DFT results

GaSO₃Cl₂F (#2), element: F by BSE on r2SCAN => redshift of the first fluorine K-edge peak from the conduction band onset by the Bethe-Salpeter equation 3.9 eV, F K-edge XLD 10.03 Mb